Simulation summary

formula	case	theory	remark	polar displacement of the metals along the metal-oxygen chain axis [Å]
an NbOI2-type monolayer of TaOClI (Cl above, I below)	relaxed from a polar start	LDA	the same calculation in r2SCAN+rVV10 missed its lab check; it has no polar well	0.000
monolayer of NbOI$_{2}$-type TaOFCl (Cl and F on alternate bridges, with the metals paired across Cl)	relaxed from a polar start	r²SCAN	the same calculation in r2SCAN+rVV10 missed its lab check; it has no polar well	0.000